BN (space group F-43m), Ni on B's site, net spin 2 μB at charge +1 and 3 μB at charge 0 by HISS (remark: such values missed their lab check) -> vertical emission energy if radiative (electron capture at charge +1) 5.99 eV, vertical photoionization energy (hole release from charge +1) 0.66 eV
cubic diamond (carbon), substitutional technetium atom, net magnetization 1 μB (q = 0), 0 μB (q = -1) by DD-r2SCAN (remark: such values missed their lab check) -> vertical emission energy if radiative (electron capture at charge 0) 2.42 eV, vertical photoionization energy (electron release from charge -1) 2.49 eV, vertical emission energy if radiative (hole capture at charge -1) 3.10 eV, vertical photoionization energy (hole release from charge 0) 3.16 eV
4H-SiC (space group P63mc), Si on C's site next to interstitial F, on the hexagonal site of C, net spin 1 μB at charge 0 and 0 μB at charge -1 by r²SCAN (remark: one charge is never the lowest (negative U); such energies were too low in their lab check) -> vertical emission energy if radiative (electron capture at charge 0) 1.08 eV, vertical photoionization energy (electron release from charge -1) 2.19 eV, vertical emission energy if radiative (hole capture at charge -1) 0.41 eV, vertical photoionization energy (hole release from charge 0) 1.52 eV
alpha-gallium(III) nitride, defect pair of a nitrogen vacancy defect and aluminum incorporated on the gallium sublattice, net magnetization 1 μB (q = +2), 0 μB (q = +1) by DD-r2SCAN (remark: one charge is never the lowest (negative U); the pair isn't bound at some charges; such values missed their lab check) -> vertical emission energy if radiative (electron capture at charge +2) 1.97 eV, vertical photoionization energy (hole release from charge +2) 1.72 eV
diamond cubic silicon (space group Fd-3m, no. 227), defect pair of a substitutional antimony atom and a substitutional bismuth atom, net magnetization 0 μB (q = +2), 1 μB (q = +1) by HISS (remark: the pair isn't bound at some charges; such values missed their lab check) -> vertical emission energy if radiative (electron capture at charge +2) 0.33 eV, vertical photoionization energy (electron release from charge +1) 0.40 eV, vertical emission energy if radiative (hole capture at charge +1) 1.02 eV, vertical photoionization energy (hole release from charge +2) 1.09 eV
c-indium(III) oxide, silver incorporated on the indium sublattice, 6-coordinate In site, mean In–O bond length 2.19 Å, spin-only moments 0 μB (charge 0) and 1 μB (charge -1) by HISS (remark: the host also self-traps holes; such values missed their lab check) -> vertical emission energy if radiative (hole capture at charge -1) 1.03 eV, vertical photoionization energy (hole release from charge 0) 3.41 eV
monoclinic gallium(III) oxide, defect pair of an oxygen vacancy defect and nitrogen incorporated on the oxygen sublattice, 3-fold Ga-coordinated O site (mean distance 1.91 Å) and 4-fold Ga-coordinated O site (mean distance 2.01 Å), total magnetic moment 1 μB for q = 0 and 0 μB for q = -1, metastable configuration for q = -1 by HISS (remark: one charge is never the lowest (negative U); the host also self-traps holes; such values missed their lab check) -> vertical emission energy if radiative (hole capture at charge -1) 2.71 eV, vertical photoionization energy (hole release from charge 0) 5.38 eV
hexagonal La2O3 (space group P-3m1), Sn on La's site, net spin 0 μB at charge -1 and 1 μB at charge -2, in a metastable form at charge -1 by r²SCAN (remark: one charge is never the lowest (negative U); one charge would lose its carrier to a band; the host also self-traps holes; such energies were too low in their lab check) -> vertical emission energy if radiative (hole capture at charge -2) 2.49 eV
monoclinic hafnia, interstitial tungsten, net magnetization 0 μB (q = +2), 1 μB (q = +1) by DD-r2SCAN (remark: a lower electronic state was found; such values missed their lab check) -> vertical emission energy if radiative (electron capture at charge +2) 0.80 eV, vertical photoionization energy (electron release from charge +1) 3.57 eV
rhombohedral LaAlO3 (space group R-3c), vanadium (V, which isn't a vacancy) on Al's site, net spin 1 μB at charge +1 and 2 μB at charge 0 by HSE (remark: such energies were too low in their lab check) -> vertical emission energy if radiative (electron capture at charge +1) 1.71 eV, vertical photoionization energy (electron release from charge 0) 3.77 eV, vertical emission energy if radiative (hole capture at charge 0) 1.69 eV, vertical photoionization energy (hole release from charge +1) 3.75 eV
antiferrodistortive STO, aluminum incorporated on the titanium sublattice, net magnetization 1 μB (q = 0), 0 μB (q = -1) by HISS (remark: one charge is never the lowest (negative U); depends on the cell's size; may include a distortion of the host itself; such values missed their lab check) -> vertical emission energy if radiative (electron capture at charge 0) 1.90 eV, vertical photoionization energy (hole release from charge 0) 2.16 eV
rutile GeO2 (space group P42/mnm), Ag on Ge's site, net spin 1 μB at charge 0 and 2 μB at charge -1 by DD-r2SCAN (remark: such values missed their lab check) -> vertical emission energy if radiative (electron capture at charge 0) 2.20 eV, vertical photoionization energy (electron release from charge -1) 4.12 eV, vertical emission energy if radiative (hole capture at charge -1) 0.88 eV, vertical photoionization energy (hole release from charge 0) 2.80 eV
cubic yttria, bismuth incorporated on the yttrium sublattice, 6-coordinate Y site, mean Y–O bond length 2.28 Å, spin-only moments 0 μB (charge 0) and 1 μB (charge -1) by HISS (remark: one charge is never the lowest (negative U); the host also self-traps holes; such values missed their lab check) -> vertical emission energy if radiative (hole capture at charge -1) 3.95 eV
HfSiO4 (space group I41/amd), Fe on Hf's site, net spin 7 μB at charge +1 and 6 μB at charge 0, in a metastable form at charge 0 by HSE (remark: such energies were too low in their lab check) -> vertical emission energy if radiative (electron capture at charge +1) 5.40 eV, vertical photoionization energy (hole release from charge +1) 1.84 eV
rutile (titania), iridium incorporated on the titanium sublattice, net magnetization 2 μB (q = +3), 3 μB (q = +2) by DD-r2SCAN (remark: the spin is unsure; depends on the cell's size; such values missed their lab check) -> vertical emission energy if radiative (electron capture at charge +3) 2.41 eV
α-aluminum oxide, technetium incorporated on the aluminum sublattice, net magnetization 2 μB (q = +2), 3 μB (q = +1) by HSE (remark: such energies were too low in their lab check) -> vertical emission energy if radiative (electron capture at charge +2) 5.88 eV, vertical photoionization energy (hole release from charge +2) 2.23 eV